formula & space group & system & theory & remark & mean Fermi velocity [×10⁵ m/s] \\
\hline
Sc3Cu4Si4 & No. 71 & structure optimized with r2SCAN, axes chosen so that c > b > a & HSE06 & - & 7.10 \\
CaAuSn & Imm2 & r2SCAN structure, axes a < b < c & r2SCAN + SOC & - & 6.39 \\
LuNi4As2 & No. 136 & after r2SCAN structural relaxation & r2SCAN + SOC & - & 2.99 \\
Nb5Ge3 & P63/mcm & r2SCAN structure & HSE06 & - & 3.38 \\
bcc thallium & - & after r2SCAN structural relaxation & PBEsol & the lattice has imaginary phonons at 295 K in one or more functionals & 13.4 \\
ScCoB4 & No. 55 & crystal structure from r2SCAN, cell edges c, a, b in order of increasing length & PBEsol & - & 2.97 \\
Heusler Ni2CuSn & - & after r2SCAN structural relaxation & HSE06 & the lattice has imaginary phonons at 295 K in one or more functionals & 9.56 \\
Rh3InPbS2 & No. 166 & after r2SCAN structural relaxation & r2SCAN + SOC & - & 3.69 \\
Mg3TiNi2 & No. 227 & after r2SCAN structural relaxation & HSE06 & - & 4.23 \\
hexagonal close-packed osmium & - & after r2SCAN structural relaxation & LAK & - & 8.51 \\
HfBi2 & No. 58 & crystal structure from r2SCAN, cell edges c, a, b in order of increasing length & PBEsol & without dispersion, so weakly bound layers or chains may lie too far apart & 3.63 \\
C15 NaPt2 & - & after r2SCAN structural relaxation & r2SCAN + SOC & - & 6.58 \\
dinickel germanide & No. 62 & r2SCAN-optimized geometry with lattice parameters b < a < c & r2SCAN + SOC & - & 4.28 \\
Zr2NiP2 & P63/mmc & r2SCAN structure & r2SCAN & - & 5.16 \\
Lu8Te & No. 189 & after r2SCAN structural relaxation & r2SCAN + SOC & - & 3.23 \\
gamma-ZrNiH3 & - & r²SCAN geometry, a < c < b setting & PBEsol & - & 4.43 \\